DFT results

| Compound | Space group | Case | Method | ρ_calc [g/cc] | Mean NN distance [Å] | Shortest Al–X distance (X in the first shell) [Å] | d_max from Al to its first coordination shell [Å] | avg. transverse strain εT [%] | observed |
|---|---|---|---|---|---|---|---|---|---|
| β-LiAl | Fd-3m | +2% uniaxial strain along [110] | PBEsol | 1.768 | 2.731 | 2.733 | 2.759 | -0.486 | unstrained LiAl (δ, cubic, Fd-3m): density = 1.725 g/cm³ |